First-principles data

gaseous P(OEt), name: ethoxophosphorus / B2GP-PLYP-D3(BJ)//ωB97X-D3(BJ) (remark: not checked against measurements) / first vertical ionization energy 8.05 eV / AIE 7.68 eV / EA_v 0.43 eV / adiabatic electron affinity (AEA) 0.57 eV / vertical photodetachment energy of the anion 0.69 eV
gaseous Ru(MeCp)(NH2), name: amido(methylcyclopentadienyl)ruthenium / PBE0-D3(BJ)//ωB97X-D3(BJ) (remark: not checked against measurements) / first vertical ionization energy 6.89 eV / AIE 6.73 eV / adiabatic electron affinity (AEA) 0.20 eV / vertical photodetachment energy of the anion 0.36 eV
gaseous Ir(OH)3, name: trihydroxoiridium / PBE0-D3(BJ)//ωB97X-D3(BJ) (remark: not checked against measurements) / first vertical ionization energy 8.80 eV / AIE 8.60 eV / EA_v 0.34 eV / adiabatic electron affinity (AEA) 1.20 eV / vertical photodetachment energy of the anion 2.18 eV
gaseous Mo(PhEt)(CO)3, name: tricarbonyl(ethylbenzene)molybdenum / ωB97M-V//ωB97X-D3(BJ) (remark: not checked against measurements) / first vertical ionization energy 7.20 eV / AIE 6.83 eV / adiabatic electron affinity (AEA) 0.20 eV / vertical photodetachment energy of the anion 0.89 eV
gaseous TeO2, name: tellurium dioxide / B2GP-PLYP-D3(BJ)//ωB97X-D3(BJ) (remark: not checked against measurements) / first vertical ionization energy 11.21 eV / AIE 10.89 eV / EA_v 1.85 eV / vertical photodetachment energy of the anion 2.06 eV
gaseous IrMeF, name: fluoro(methyl)iridium / r2SCAN-D4//ωB97X-D3(BJ) (remark: not checked against measurements; a ground state's spin is unsure) / first vertical ionization energy 9.01 eV / adiabatic IE with rearrangement upon ionization 8.33 eV / EA_v 1.55 eV / E(neutral) − E(anion) at the rearranged anion geometry 2.41 eV
gaseous SiCl3(NEt2), name: trichloro(diethylamino)silane / r2SCAN-D4//ωB97X-D3(BJ) (remark: not checked against measurements) / first vertical ionization energy 8.56 eV / AIE 8.08 eV / adiabatic electron affinity (AEA) 0.37 eV / vertical photodetachment energy of the anion 2.37 eV
gaseous LuBr, name: lutetium monobromide / ωB97M-V//ωB97X-D3(BJ) (remark: not checked against measurements) / first vertical ionization energy 7.24 eV / AIE 7.19 eV
gaseous SiCl2(OH), name: dichloro(hydroxo)silicon / ωB97M-V//ωB97X-D3(BJ) (remark: not checked against measurements) / first vertical ionization energy 8.75 eV / AIE 7.39 eV / EA_v 1.52 eV / adiabatic electron affinity (AEA) 2.69 eV / vertical photodetachment energy of the anion 3.65 eV
gaseous Sn(vinyl), name: vinyltin / PBE0-D3(BJ)//ωB97X-D3(BJ) (remark: not checked against measurements) / first vertical ionization energy 6.77 eV / AIE 6.74 eV / EA_v 1.05 eV / adiabatic electron affinity (AEA) 1.11 eV / vertical photodetachment energy of the anion 1.12 eV
gaseous SnF3, name: tin trifluoride / CCSD(T)//ωB97X-D3(BJ) (remark: not checked against measurements) / first vertical ionization energy 11.18 eV / AIE 10.09 eV / EA_v 3.58 eV / adiabatic electron affinity (AEA) 4.18 eV / vertical photodetachment energy of the anion 4.72 eV
gaseous Si(SiH3)F, name: fluoro(silyl)silicon / CCSD(T)//ωB97X-D3(BJ) / first vertical ionization energy 8.68 eV / AIE 8.28 eV